First-principles data

formula	symmetry	method	result
HfTi5N6	No. 187	MACE-MPA-0 (machine-learned potential)	shear modulus (VRH average) 173.0 GPa; VRH Young's modulus 426.3 GPa; elastic stiffness coefficient c11 547.5 GPa; elastic stiffness coefficient c12 152.6 GPa; elastic stiffness coefficient c13 109.7 GPa; elastic stiffness coefficient c33 550.2 GPa
BaPtBi	P213	GGA-PBE	shear modulus (VRH average) 11.96 GPa; VRH Young's modulus 32.92 GPa; elastic stiffness coefficient c11 61.78 GPa; elastic stiffness coefficient c12 35.43 GPa; elastic stiffness coefficient c44 11.22 GPa; Hill-averaged Poisson ratio 0.376
Zr10Al3P3	No. 189	SevenNet-0 (machine-learned potential)	shear modulus (VRH average) 29.26 GPa; VRH Young's modulus 80.05 GPa; elastic stiffness coefficient c11 157.1 GPa; elastic stiffness coefficient c12 104.1 GPa; elastic stiffness coefficient c13 69.10 GPa; elastic stiffness coefficient c33 126.8 GPa
Mg2TiGeO6	No. 146	PET-OMat-S (machine-learned potential)	shear modulus (VRH average) 81.90 GPa; VRH Young's modulus 210.2 GPa; elastic stiffness coefficient c11 310.8 GPa; elastic stiffness coefficient c12 130.0 GPa; elastic stiffness coefficient c13 85.97 GPa; elastic stiffness coefficient c33 247.4 GPa